tetragonal GaAu5Sr [I-4m2, #119] was studied in DFT-r2SCAN, where its states at the Fermi level equals 0.31 per eV per atom.